Computed values

HSE06 on r²SCAN geometries gives an Rh atom dissolved interstitially in amorphous Hf₂Si₂O₅N₂ (charge +3, Fermi level at mid-gap, mean over cells' lowest sites) (remark: not checked against measurements; a learned potential made the glass; charge or spin leaves the guest in some cells) a solution energy (atomic Rh reference) of -1.47 eV.